Computed values

* TlSnSbBr6 (P42nm): r2SCAN+rVV10 electrons per atom (filled shells, Sb 5s) 2.0, band centre from the valence band top (filled shells, Sb 5s) -8.45 eV, electrons per atom (filled shells, Sb 5p) 2.1, electrons per atom (filled shells, Br 4p) 5.3, band centre from the valence band top (filled shells, Br 4p) -2.70 eV
* BaRu4Ge4 (I4/m): r2SCAN electrons per atom (filled shells, Ba 5p) 6.0, band centre from the Fermi level (filled shells, Ba 5p) -13.80 eV, electrons per atom (filled shells, Ru 4d) 7.5, band centre from the Fermi level (filled shells, Ru 4d) -2.61 eV, electrons per atom (filled shells, Ge 4s) 1.4, band centre from the Fermi level (filled shells, Ge 4s) -9.34 eV
* VFe2Rh5 (Pbam): r2SCAN electrons per atom (filled shells, V 3d) 3.7, band centre from the Fermi level (filled shells, V 3d) -3.13 eV, electrons per atom (filled shells, Fe 3d) 6.4, band centre from the Fermi level (filled shells, Fe 3d) -3.88 eV, electrons per atom (filled shells, Rh 4d) 8.3, band centre from the Fermi level (filled shells, Rh 4d) -3.06 eV
* NiRh2Sn4 (R-3m): r2SCAN electrons per atom (filled shells, Ni 3d) 8.9, band centre from the Fermi level (filled shells, Ni 3d) -1.78 eV, electrons per atom (filled shells, Rh 4d) 8.5, band centre from the Fermi level (filled shells, Rh 4d) -2.57 eV, electrons per atom (filled shells, Sn 5s) 1.4, band centre from the Fermi level (filled shells, Sn 5s) -7.53 eV
* BaCu4S4 (I4/m): r2SCAN electrons per atom (filled shells, Ba 5p) 6.0, band centre from the Fermi level (filled shells, Ba 5p) -13.12 eV, electrons per atom (filled shells, Cu 3d) 9.6, band centre from the Fermi level (filled shells, Cu 3d) -2.41 eV, electrons per atom (filled shells, S 3p) 5.1, band centre from the Fermi level (filled shells, S 3p) -3.59 eV
* HfPdAu4 (C2/m): r2SCAN electrons per atom (filled shells, Hf 5d) 3.0, band centre from the Fermi level (filled shells, Hf 5d) -3.33 eV, electrons per atom (filled shells, Pd 4d) 9.4, band centre from the Fermi level (filled shells, Pd 4d) -2.80 eV, electrons per atom (filled shells, Au 5d) 9.6, band centre from the Fermi level (filled shells, Au 5d) -4.90 eV
* ZnInAlO4 (Cmcm): r2SCAN electrons per atom (filled shells, Zn 3d) 9.9, band centre from the valence band top (filled shells, Zn 3d) -4.71 eV, electrons per atom (filled shells, In 5s) 0.5, band centre from the valence band top (filled shells, In 5s) -5.42 eV, electrons per atom (filled shells, In 5p) 0.7, band centre from the valence band top (filled shells, In 5p) -3.86 eV
* Ba4BiAs2 (I-42d): r2SCAN+rVV10 electrons per atom (filled shells, Ba 5p) 6.0, band centre from the Fermi level (filled shells, Ba 5p) -13.07 eV, electrons per atom (filled shells, Bi 6s) 1.8, band centre from the Fermi level (filled shells, Bi 6s) -9.40 eV, electrons per atom (filled shells, Bi 6p) 4.7, band centre from the Fermi level (filled shells, Bi 6p) -0.79 eV
* GdWO4Br (P-1): r2SCAN electrons per atom (filled shells, O 2p) 4.8, band centre from the valence band top (filled shells, O 2p) -3.73 eV, electrons per atom (filled shells, Br 4p) 5.5, band centre from the valence band top (filled shells, Br 4p) -1.29 eV
* AgBiMo4O14 (I4): r2SCAN electrons per atom (filled shells, Mo 4d) 3.4, band centre from the valence band top (filled shells, Mo 4d) -4.57 eV, electrons per atom (filled shells, O 2p) 4.7, band centre from the valence band top (filled shells, O 2p) -3.01 eV
* Ta2WBe2 (P4/mbm): r2SCAN electrons per atom (filled shells, Ta 5d) 3.9, band centre from the Fermi level (filled shells, Ta 5d) -1.86 eV, electrons per atom (filled shells, W 5d) 4.8, band centre from the Fermi level (filled shells, W 5d) -1.90 eV
* BaMgAu2Ga2 (P-3m1): r2SCAN electrons per atom (filled shells, Ba 5p) 6.0, band centre from the Fermi level (filled shells, Ba 5p) -13.90 eV, electrons per atom (filled shells, Au 5d) 9.6, band centre from the Fermi level (filled shells, Au 5d) -5.08 eV, electrons per atom (filled shells, Ga 4s) 1.6, band centre from the Fermi level (filled shells, Ga 4s) -6.30 eV
* HfRhIrSn (I-4m2): r2SCAN electrons per atom (filled shells, Hf 5d) 3.0, band centre from the Fermi level (filled shells, Hf 5d) -3.69 eV, electrons per atom (filled shells, Rh 4d) 8.4, band centre from the Fermi level (filled shells, Rh 4d) -3.23 eV, electrons per atom (filled shells, Ir 5d) 8.1, band centre from the Fermi level (filled shells, Ir 5d) -3.50 eV
* Sc6Pt5Ge (P2/m): r2SCAN electrons per atom (filled shells, Ge 4p) 3.3, band centre from the Fermi level (filled shells, Ge 4p) -3.06 eV
* Tl2AgNp3S8 (Cm): r2SCAN+rVV10 electrons per atom (filled shells, Np 5f) 3.9, band centre from the valence band top (filled shells, Np 5f) -0.90 eV, electrons per atom (filled shells, S 3p) 4.5, band centre from the valence band top (filled shells, S 3p) -2.29 eV
* stannite AZTS: r2SCAN electrons per atom (filled shells, Sn 5p) 1.9, electrons per atom (filled shells, S 3p) 4.9, band centre from the valence band top (filled shells, S 3p) -3.20 eV